When a surface Ni atom (bonded to 4 Si, and to C and Co of the adsorbate; level with the adsorbate-free surface's top heavy atom) beside intact adsorbed CoCp(CO)2 on clean NiSi(010) (Pnma setting, b the shortest axis) (areal coverage of 0.89 per square nanometer) is calculated with RPBE ΔSCF on r2SCAN+rVV10 geometries (remark: its lab check passed, but had no case like this; the thin slab distorts; the surface is metastable, as it has a lower form; partly dissociated, with a bond stretched by over 18%; its calibration, in a metal, may not carry over; a bond of the surface opens), the E_B(Ni 2p3/2) (E_F = 0, calibrated to one experimental line) is 853.47 eV.

We ran RPBE ΔSCF on r2SCAN+rVV10 geometries on a surface Ni atom (bonded to 6 Al and 4 Ni, and to Si of the adsorbate; 0.1 Å below the adsorbate-free surface's top heavy atom) beside reacted SiH3Cl (split into SiH3 (on Ni) and Cl (on Al and Ni)) on NiAl(110) (clean surface) (areal coverage of 1.08 per square nanometer) (remark: its lab check passed, but had no case like this; other products may be lower) and found that its E_B(Ni 2p3/2) (E_F = 0, calibrated to one experimental line) is 853.14 eV and its Ni 2p3/2 binding energy shift relative to the substrate peak is 0.26 eV.